Simulation summary

Calculations on the MgPb<sub>2</sub>SSe<sub>2</sub>(11-20) surface (P3m1, No. 156) (6.1-Å-thick slab) with hybrid DFT (HSE06) yield a CBM depth below vacuum of 3.61 eV.

With DFT (r2SCAN), we obtain for Sr<sub>2</sub>As<sub>3</sub>P<sub>3</sub> (Cm, No. 8) an E<sub>form</sub> of -0.72 eV/atom.

With r²SCAN+rVV10, we obtain for Zn at the Ni position (ZnNi) (site 1 of 6) in Ni<sub>6</sub>Cu<sub>7</sub>Al (Amm2, No. 38) (8.33% Zn substitution) a density of electronic states g(E) within roughly 0.4 eV on either side of the Fermi level of 0.725 states/eV per atom, an electron spin polarization in an energy window around E<sub>F</sub> of -40.64 %, a total magnetic moment per cell of 3.829 μB and a largest local magnetic moment (spin contribution) of 0.534 μB.

With r²SCAN+SOC, we obtain for a neutral Ir vacancy (VIr) in SrLaIr (P3m1, No. 156) (supercell of 27 atoms) a density of electronic states g(E) within roughly 0.4 eV on either side of the Fermi level of 0.605 states/eV per atom.

Calculations on the CsLiI<sub>2</sub>(100) surface (P4/nmm, No. 129) (11.0-Å-thick slab) with HISS yield a computed VBM–CBM gap of 5.21 eV.

Calculations on the Ta<sub>2</sub>Se<sub>3</sub>(110) surface (P2<sub>1</sub>/m, No. 11) (8.9-Å-thick slab) with hybrid DFT (HSE06) (remark: doubtful: this k-mesh is coarse for a metal) yield a VBM depth below vacuum of 3.80 eV.

With DFT (r2SCAN), we obtain for neutral H in an interstitial position (H<sub>i</sub>) in Y<sub>2</sub>MnSnO<sub>6</sub> (R3, No. 146) (40-atom simulation cell, with respect to the elemental phases) a ΔE<sub>f</sub> of 1.87 eV.

Calculations on a neutral Ta vacancy (VTa) (site 2 of 3) in Ta<sub>3</sub>NbW<sub>2</sub>Ru<sub>2</sub> (Pmm2, No. 25) (supercell of 32 atoms) with DFT-PBEsol yield a density of electronic states g(E) within roughly 0.4 eV on either side of the Fermi level of 0.605 states/eV per atom.